Simulation summary

Calculations on Ni<sub>4</sub>GeSi<sub>3</sub> (R3, #146) with RPBE yield a theoretical band gap of 0.0 eV.